DFT results

Task: estimate the hybrid DFT (HSE06) result for a (110)-oriented surface of CaV3O8 (space group C2/m, no. 12) (film thickness 14.0 Å).
Answer: E_vac − E_CBM 4.13 eV

Q: What does r²SCAN+rVV10+SOC give for a neutral Si vacancy (next to 1 C) in Si3CGe2 (space group C2221) (24-atom cell)?
A: The calculated gap between the highest occupied and lowest unoccupied levels is 0.000 eV.

Task: estimate the r²SCAN+SOC result for a neutral Ba vacancy (site 1 of 2) in Ba6PtAu2Zn (space group R3) (30-atom cell).
Answer: electronic DOS in a window of about ±0.4 eV centered on the Fermi energy 0.764 states/eV per atom

Task: estimate the DFT-PBEsol result for a neutral Ti-on-Hf antisite in Hf2TiPt9 (space group P4/mmm, no. 123) (24 atoms/cell).
Answer: electronic DOS in a window of about ±0.4 eV centered on the Fermi energy 0.521 states/eV per atom

Task: estimate the DFT (LDA) result for a (111)-oriented surface of AuCu3-type YbIn3 (film thickness 10.5 Å) (remark: doubtful).
Answer: electronic DOS in a window of about ±0.2 eV centered on the Fermi energy 0.681 states/eV per atom

Task: estimate the DFT-PBEsol result for a neutral vacant Zr site in Zr4As3 (space group I-43d, no. 220) (Zr-rich environment, 28 atoms per supercell).
Answer: formation energy 1.80 eV

Q: What does DFT (r2SCAN) give for substitutional Sb on the S site (next to 6 Sr) in Sr4PbS5 (space group I4/mmm, no. 139) (1 out of 25)?
A: The total spin magnetic moment of the cell is 1 Bohr magnetons.

Q: What does DFT (r2SCAN) give for Al6Sb5As (space group P-62m, no. 189)?
A: The atomic volume is 22.5 Å³ per atom.

Q: What does WC give for a (110)-oriented surface of KSrBr3 (space group Cmcm, no. 63) (film thickness 12.6 Å) (remark: doubtful: it includes the strain energy of another functional's geometry)?
A: The specific surface energy is 0.25 J/m2.

Q: What does DFT (LDA) give for a neutral Cs vacancy in CsAsH2 (space group Cm) (48-atom cell) (remark: doubtful: the moment doesn't fit the electron count, so bands are partly filled on this k-mesh)?
A: The total spin magnetic moment of the cell is 0.716 Bohr magnetons and the largest atomic spin magnetic moment is 0.042 Bohr magnetons.

Task: estimate the DFT-PBEsol result for a (100)-oriented surface of Cu8P (space group I4/mmm, no. 139) (film thickness 7.6 Å).
Answer: specific surface energy 1.66 J/m2

Task: estimate the HSE12 result for a (10-10)-oriented surface of KFeMo2O8 (space group P-3m1, no. 164) (film thickness 14.8 Å).
Answer: largest atomic spin magnetic moment 4.268 Bohr magnetons